Calculated properties

diffusion of the pair of substitutional S and a vacancy on Si sites along the coincidence interface of tetragonal WSi2(110) with N-terminated TiN(111), 4:9 heterointerface supercell, azimuthal angle 0.2°, misfit strain of 1.2% and 0.4% accommodated in TiN | DFT-PBEsol (remark: the same calculation in r2SCAN missed its lab check; an idealized interface) | ΔE_seg (reference: same defect in bulk WSi₂, negative = segregation favored) -1.57 eV